Calculated properties

formula & symmetry & theory & result \\
\hline
trigonal Li₂UCl₆ (lithium uranium chloride) & P3̄1m & r²SCAN+U & formation energy from the elements -2.07 eV per atom \\
orthorhombic C₆H₂K₂N₂O₄ & Pnma & r²SCAN+rVV10 & elastic constant C11 34.4 GPa; elastic constant C12 13.5 GPa; elastic constant C13 15.7 GPa; elastic constant C22 121 GPa; elastic constant C23 30.6 GPa; elastic constant C33 62.1 GPa \\
monoclinic La-Y-Mg compound LaY₃Mg₆ & P2₁/m & DFT-r2SCAN & principal component of the electric field gradient at the lanthanum site 1.46 ×10²¹ V/m²; asymmetry parameter η of the La EFG tensor 0.68; absolute value of the nuclear quadrupole coupling constant of lanthanum 7.28 MHz; highest nuclear quadrupole resonance frequency of lanthanum 1.48 MHz \\
hexagonal Zr-Ag-Sn compound Zr₅AgSn₃ & P6₃/mcm & DFT-r2SCAN & mean net atomic charge of Zr from Bader analysis 1.12 e; mean net atomic charge of Ag from Bader analysis -0.93 e; mean net atomic charge of Sn from Bader analysis -1.57 e \\
orthorhombic Cu₂Cr₃NbS₈ (copper chromium niobium sulfide) & Pmna & DFT-HSE06 & calculated minimum direct band gap 0.41 eV \\
rhombohedral Ni₃Zn₂As (nickel zinc arsenide) & R3̄m & DFT-r2SCAN & formation energy from the elements -0.16 eV per atom \\
orthorhombic Rb₂PbBr₃Cl & Immm & DFT-HSE06 & calculated minimum direct band gap 2.87 eV; calculated band gap with SOC 2.04 eV; calculated spin-orbit-corrected direct band-gap energy 2.04 eV \\
Cs8Ni3O8 & C2/m & DFT-HSE06 & largest unsigned sphere-projected magnetic moment among nickel sites 1.79 Bohr magnetons; largest unsigned sphere-projected magnetic moment among oxygen sites 0.39 Bohr magnetons \\
tetragonal CeNpS₄ (cerium neptunium sulfide) & P4/mmm & DFT-r2SCAN & formation energy from the elements -1.94 eV per atom \\
monoclinic Ba₆Pt₂CuBr₃ (barium platinum copper bromide) & C2/m & r²SCAN+rVV10 & principal component of the electric field gradient at the copper site -2.13 ×10²¹ V/m²; asymmetry parameter η of the Cu EFG tensor 0.07; absolute value of the nuclear quadrupole coupling constant of copper 11.3 MHz; highest nuclear quadrupole resonance frequency of copper 5.66 MHz \\
La2(CN2)3 & C2/m & DFT-r2SCAN & elastic constant C46 -0.3 GPa \\
monoclinic Ag₄RhF₇ (silver rhodium fluoride) & C2/m & DFT-r2SCAN & hole effective mass along the b axis 2.3 mₑ; hole effective mass at 22° from [101] 7.1 mₑ; hole effective mass at 30° from [101̄] 9.7 mₑ \\